GGA-PBEsol gives the (010) surface of orthorhombic AlPd$_2$Sr (space group #59) (10.3 Å thick film) a specific surface energy of 1.22 J m-2.

SevenNet-0 (machine-learned potential) predicts that the (100) surface of tetragonal K$_3$OBr (space group #127) (7.3 Å thick film) has a specific surface energy of 0.18 J m-2.

BEEF-vdW predicts that the (10$\bar{1}$0) surface of hexagonal ZrPo (space group #194) (13.0 Å thick film) (remark: doubtful: it includes the strain energy of another functional's geometry) has a specific surface energy of 0.35 J m-2.

GGA-PBEsol gives the (010) surface of orthorhombic AlAg$_4$Au (space group #65) (18.8 Å thick film) a specific surface energy of 1.20 J m-2.

GGA-PBEsol predicts that the (100) surface of tetragonal Ga$_2$AuPdCa (space group #129) (8.4 Å thick film) has a specific surface energy of 1.10 J m-2.

GGA-PBEsol gives the (10$\bar{1}$1) surface of rhombohedral PtRh$_3$Ir$_3$ (space group #148) (11.2 Å thick film) a specific surface energy of 2.97 J m-2.

HSE predicts that the (001) surface of triclinic HgSnS$_2$ (space group #2) (9.2 Å thick film) (remark: doubtful: it includes the strain energy of another functional's geometry) has a specific surface energy of 0.27 J m-2.

DFT-LDA predicts that the (010) surface of monoclinic InCu$_3$Ag$_2$ (space group #8) (4.6 Å thick film) (remark: doubtful: it includes the strain energy of another functional's geometry) has a specific surface energy of 1.39 J m-2.

PBEsol+D3 predicts that the (001) surface of monoclinic CuI$_2$Br (space group #11) (10.3 Å thick film) (remark: doubtful: it includes the strain energy of another functional's geometry) has a specific surface energy of 0.34 J m-2.

DFT-LDA gives the (110) surface of tetragonal Au$_5$Ta (space group #123) (8.2 Å thick film) (remark: doubtful: it includes the strain energy of another functional's geometry) a specific surface energy of 2.04 J m-2.

SevenNet-l3i5 (machine-learned potential) gives the (100) surface of tetragonal V$_3$Ti (space group #129) (7.5 Å thick film) a specific surface energy of 2.13 J m-2.

SevenNet-0 (machine-learned potential) predicts that the (101) surface of tetragonal Hf$_2$Ge (space group #140) (8.2 Å thick film) has a specific surface energy of 1.81 J m-2.